r²SCAN with semicore states predicts that an O atom (bonded to 2 Ga and 1 Zn at 1.83 to 1.96 Å) in amorphous InGaZnO4 of low density (5.24 g/cm³) (defect-free, quenched sample 7) (remark: such values missed their lab check; a learned potential made the glass) has a ¹⁷O C_Q of 5.03 MHz.